Within DFT (r2SCAN), LaFeGeH (P4/nmm) is found to have a nearest neighbours (La–H) of 2.46 Å and a nearest neighbours (Fe–Ge) of 2.48 Å.

CsBa2Ti2F11 (I-4m2) was studied in r2SCAN+U, where its electron effective mass equals 41.00 electron masses.

CsHTe (Amm2) was studied in r2SCAN+rVV10 shifted to the HSE06 gap, where its calculated onset above band gap equals 1.72 eV, its onset of direct absorption at 10 per μm equals 3.04 eV, its direct absorption at 589 nm equals 0.36 per μm and its efficiency of an ideal solar cell 0.5 μm thick by direct absorption equals 5.6 %.

Sc5CoRu4 (P4/mmm) was studied in DFT (r2SCAN), where its shear modulus equals 59.1 GPa, its Young's modulus equals 155 GPa, its Poisson ratio equals 0.31, its density equals 7.08 g/cm³, its hydrostatic bulk modulus equals 139 GPa and its universal anisotropy index equals 0.48.

Within DFT (r2SCAN), Pd2Ag2Au7 (Immm) is found to have a states at Fermi level with spin-orbit coupling of 0.32 per eV per atom.

MnNi12Sb3 (P4/mmm) was studied in r2SCAN with spin–orbit coupling, where its spin magnetisation equals 0.39 T.

Within DFT (r2SCAN), Tl2AlCr2Se6 (C2/m) is found to have a volume of 25 Å³ per atom.

Within DFT (r2SCAN), Sc12Ni6P (Im-3) is found to have an elastic constant (C11) of 131 GPa, an elastic constant (C12) of 57.3 GPa and an elastic constant (C44) of 28.4 GPa.

Sr3Cu4Sn4 (Immm) was studied in DFT (r2SCAN), where its width of hyperbolic range equals 0.00 eV and its mean interband ε2 from 800 to 2500 nm equals 23.

VHSe2 (R3m) was studied in r2SCAN+rVV10 shifted to the HSE06 gap, where its refractive index at 589 nm (across c) equals 4.71 and its refractive index at 589 nm (along c) equals 3.69.

Sc5Co4Ru (P4/mmm) was studied in DFT (r2SCAN), where its states at the Fermi level per eV per atom of its element (Sc 3d) equals 0.25, its states at the Fermi level per eV per atom of its element (Co 3d) equals 0.17 and its states at the Fermi level per eV per atom of its element (Ru 4d) equals 0.22.

Sc5SnGe2 (I4/mcm) was studied in DFT (r2SCAN), where its electrons per atom (filled shells, Sc 3d) equals 1.8, its band centre from the Fermi level (filled shells, Sc 3d) equals -1.67 eV, its electrons per atom (filled shells, Sn 5s) equals 1.4, its band centre from the Fermi level (filled shells, Sn 5s) equals -7.84 eV, its electrons per atom (filled shells, Sn 5p) equals 3.5 and its band centre from the Fermi level (filled shells, Sn 5p) equals -2.42 eV.

CaNiRh2C (P4/mmm) was studied in DFT (r2SCAN), where its interband ε2 (3 eV) equals 11 and its interband ε2 (5 eV) equals 4.0.

Within r2SCAN+rVV10, CsRbTl2Cl8 (I-4) is found to have a calculated least direct gap of 2.93 eV and a calculated band gap with spin-orbit coupling of 2.92 eV.

Within r2SCAN+rVV10, C14H22O8P2S2 (P-1) is found to have a bulk modulus of 14 GPa.

Cu10GaAl6 (P-31m) was studied in DFT (r2SCAN), where its wavelength (dip in reflectance) equals 620 nm and its reflectance (dip in reflectance) equals 61 %.

Within DFT (r2SCAN), K3PdHS2O6Cl2 (Cmc21) is found to have a volume of 18 Å³ per atom.

sillenite Bi25FeO40 (P23) was studied in r2SCAN+U, where its magnetic moment equals 0.1 μB per atom.

Ca3Rh (P63/m) was studied in DFT (r2SCAN), where its bulk modulus equals 27 GPa.

Within DFT (r2SCAN), Y2HfO5 (Cmcm) is found to have an elastic constant (C44) of 65.3 GPa, an elastic constant (C55) of 68.7 GPa and an elastic constant (C66) of 15.9 GPa.

RbPaS3 (Pm-3m) was studied in r2SCAN+rVV10, where its distance to the next valence band equals 0.00 eV.

ZnCr2F12 (P-1) was studied in r2SCAN+U+rVV10, where its elastic constant (C45) equals -3.2 GPa, its elastic constant (C46) equals -0.8 GPa and its elastic constant (C56) equals 4.7 GPa.

Within DFT (r2SCAN), Li3MnPu2S6 (C2/m) is found to have a states at Fermi level with spin-orbit coupling of 0.55 per eV per atom.

Within r2SCAN shifted to the HSE06 gap, Ra3Y2Cu2PtO10 (C2/m) is found to have a refractive index at long wavelengths of 2.07, an electronic permittivity of 4.28, a refractive index at 589 nm of 2.12, a birefringence at long wavelengths of 0.117, a birefringence at 589 nm of 0.147 and a Abbe number of 26.

Li4Fe2WTeO12 (P1) was studied in r2SCAN+U shifted to the HSE06 gap, where its refractive index at 589 nm (at 31° from a) equals 2.49, its refractive index at 589 nm (at 17° from c) equals 3.73 and its refractive index at 589 nm (at 32° from b) equals 3.96.

MnAl2WO8 (Cmmm) was studied in r2SCAN+U, where its quadrupole coupling size (Al) equals 8.17 MHz, its highest NQR line (Al) equals 2.38 MHz, its field gradient Vzz (W) equals 16.6 ×10²¹ V/m² and its field gradient's asymmetry (W) equals 0.39.

KPdF6 (R-3m) was studied in DFT (r2SCAN), where its field gradient Vzz (K) equals 0.86 ×10²¹ V/m², its field gradient's asymmetry (K) equals 0.00, its quadrupole coupling size (K) equals 1.26 MHz, its highest NQR line (K) equals 0.628 MHz, its field gradient Vzz (F) equals 21.4 ×10²¹ V/m² and its field gradient's asymmetry (F) equals 0.22.

Within DFT (r2SCAN), PrPdP (P63/mmc) is found to have a wavelength (dip in reflectance) of 440 nm and a reflectance (dip in reflectance) of 33 %.

Within DFT (r2SCAN), BaZn2Ga2 (I4/mmm) is found to have a field gradient Vzz (Ba) of 3.27 ×10²¹ V/m², a field gradient's asymmetry (Ba) of 0.00, a quadrupole coupling size (Ba) of 18.6 MHz, a highest NQR line (Ba) of 9.32 MHz, a field gradient Vzz (Ga) of -5.66 ×10²¹ V/m² and a field gradient's asymmetry (Ga) of 0.00.

Within r2SCAN+U, Mn4Ta2O9 (Cc) is found to have an elastic constant (C11) of 215 GPa, an elastic constant (C12) of 117 GPa, an elastic constant (C13) of 108 GPa, an elastic constant (C22) of 275 GPa, an elastic constant (C23) of 132 GPa and an elastic constant (C33) of 283 GPa.

Within DFT (r2SCAN), Hf10NiSnSb4 (I422) is found to have a colour CIELAB (L*) of 74, a colour CIELAB (a*) of 2, a colour CIELAB (b*) of 7 and a colour CIELAB (C*) of 8.

Within r2SCAN+U, Li2MnF5 (C2/c) is found to have a magnetic moment of 0.0 μB per atom.